Compound & Symmetry & Theory & Result & expt. \\
\hline
Sr$_3$Zn$_2$Ge$_4$ & C2/m & r2SCAN meta-GGA & bulk resistivity at room temperature 95.0 μΩ-cm & - \\
Th$_3$P$_4$ & I-43d & r2SCAN meta-GGA & E$_f$ -1.63 eV atom⁻¹ & formation enthalpy = -1195.1 kJ/mol (298 K, relative to white phosphorus) \\